Computed values

HSE06+SOC run on α-SrGeP2O8, hole carriers finished: highest power factor over relaxation time (300 K) = 11 ×10¹⁰ W/(m K² s), highest power factor over relaxation time (600 K) = 24 ×10¹⁰ W/(m K² s), highest power factor over relaxation time (900 K) = 30 ×10¹⁰ W/(m K² s)
r²SCAN+rVV10 run on BiYTe3 (R3m) (remark: without LO-TO splitting) finished: highest zone-center phonon frequency = 183 cm⁻¹
r²SCAN+SOC run on IrYBa3O6 (R-3c), electron transport finished: Seebeck coefficient at 300 K (doping 1e+18 per cm³) = -626 μV/K, Seebeck coefficient at 300 K (doping 1e+19 per cm³) = -428 μV/K, Seebeck coefficient at 300 K (doping 1e+20 per cm³) = -233 μV/K, Seebeck coefficient at 300 K (doping 1e+21 per cm³) = -84 μV/K
HSE06 hybrid DFT run on BeHgTe2 (I-42d) finished: electronic permittivity = 8.82, refractive index = 2.97, birefringence = 0.137, reflectance below the gap = 0.246, electronic polarisability = 19.1 Å³ per formula unit
r²SCAN+rVV10 run on Se2S (P1) finished: mean phonon frequency (Se) = 129 cm-1, mean phonon frequency (S) = 229 cm-1
r2SCAN meta-GGA run on CrB-type yttrium monosilicide (Cmcm) finished: mean linear thermal expansion at 300 K = 9.5 ppm/K, mean linear thermal expansion from 300 to 1000 K = 10.2 ppm/K, fully quasi harmonic thermal expansion at 300 K = 9.9 ppm/K, mean Gruneisen parameter at 300 K = 1.48, thermal pressure at 300 K = 2.6 MPa/K, zero point swelling = 0.48 % of volume
r2SCAN meta-GGA run on SmMgPd (P-62m) finished: plasma energy = 3.3 eV, root mean square Fermi speed = 0.34 ×10⁶ m/s, states of both spins at Fermi level = 0.78 per eV per atom, electron phonon coupling lambda = 0.56, transport electron phonon coupling = 0.56, phonon energy below which half of the transport coupling lies = 9.9 meV
HSE06+SOC run on Cd4MgTe5 (I-4m2) finished: undoped Seebeck coefficient (900 K) = -607 μV/K
r2SCAN meta-GGA run on potassium neodymium double tungstate (KNdW2O8) (C2/m), at a temperature of 600 K finished: median free path (heat carriers) = 12 nm, median speed (heat carriers) = 2.3 km/s, median lifetime (heat carriers) = 4.0 ps
r2SCAN meta-GGA run on Cd(BH4)2 (P42nm) finished: computed band gap = 4.30 eV
r2SCAN meta-GGA run on beryllium selenide (BeSe) (P42/mnm) finished: electron Frohlich coupling = 0.476, electron polaron binding = 33 meV, electron polaron mass = 0.49 m_e, hole Frohlich coupling = 0.666, hole polaron binding = 47 meV, hole polaron mass = 0.85 m_e
r2SCAN meta-GGA run on GaPtDy (Pnma) finished: superconducting gap without 4f moments = 0.13 meV, London penetration depth without 4f moments = 58 nm, coherence length without 4f moments = 520 nm, Sommerfeld coefficient with phonon enhancement = 5.4 mJ/(K² mol of formula units), states of both spins at Fermi level = 0.50 per eV per atom, plasma energy = 4.2 eV
r²SCAN+SOC run on ZnMg8N6 (P63/mcm) finished: undoped carriers of each sign (900 K) = 6.4e+15 per cm³
r2SCAN meta-GGA run on Ge2P2S6 (P21/c) finished: rms displacement at 298 K (Ge, a) = 0.122 Å, rms displacement at 298 K (Ge, b) = 0.149 Å, rms displacement at 298 K (Ge, c) = 0.149 Å, rms displacement at 298 K (P, a) = 0.093 Å, rms displacement at 298 K (P, b) = 0.118 Å, rms displacement at 298 K (P, c) = 0.110 Å
r²SCAN+rVV10 run on NiGeSe3 (C2/m), at a temperature of 600 K finished: lattice thermal conductivity within one 100 nm grain (a) = 0.39 W/(m K), lattice thermal conductivity within one 100 nm grain (b) = 7.6 W/(m K), lattice thermal conductivity within one 100 nm grain (c) = 0.41 W/(m K)
r2SCAN meta-GGA run on La2H4S (R-3m) finished: rms displacement along one axis at 0 K (La) = 0.033 Å, rms displacement along one axis at 0 K (H) = 0.146 Å, rms displacement along one axis at 0 K (S) = 0.052 Å